First-principles data

With r2SCAN meta-GGA, we obtain for an O atom (bonded to 1 In, 1 Ga and 1 Zn; 2.96 Å from the defect) at an O vacancy holding two H (charge 0; as two H on metals; the missing O was bonded to 2 In, 1 Ga and 1 Zn; nearest metals Ga at 1.7 Å, Zn at 2.1 Å, In at 2.5 Å, In at 2.8 Å and Ga at 2.9 Å) in amorphous InGaZnO4 of low density (5.53 g/cm³) (remark: not checked against measurements; a learned potential made the glass; with the core hole its sign may differ) an O 1s BE shift (initial state only) vs. mean O BE of the defect-free film of 0.19 eV and an initial-state O 1s core-level shift (CLS) from the same atom's binding energy in the pristine structure of -0.06 eV.